Computed values

amorphous SiO2 with 4.1 OH/nm², band of the rock of CH3 bonded to N (the 2nd highest in wavenumber of 4 such; 2 modes per cell) at the reacting site before the step O-H* + O-SiMe2(NMe2)* → (O)2SiMe2* + HNMe2 (earlier: SiMe2(NMe2)2 binds at O-H and loses NMe2 as HNMe2), 1.5 nm² cell / r2SCAN+rVV10 (remark: such values missed their lab check in r2SCAN+rVV10; one small patch, and a learned potential made the glass) / minimum harmonic wavenumber among the band's modes 1167 cm^-1 / highest harmonic normal-mode frequency within the band 1178 cm^-1 / harmonic infrared absorption frequency for surface-normal polarisation 1168 cm^-1 / band position (harmonic, electric vector parallel to the surface) 1175 cm^-1
Si(001)-2×1 with all other surface sites capped by H, band of the rock of SiH3 bonded to Ge (4 modes per cell) at the reacting site after the step Si2H6(g) → SiH3* + SiH3* (at the two atoms of one dimer (bare Ge and bare Ge)), 2.4 nm² cell / r2SCAN+rVV10 (remark: the product may have lower forms) / minimum harmonic wavenumber among the band's modes 502 cm^-1 / highest harmonic normal-mode frequency within the band 515 cm^-1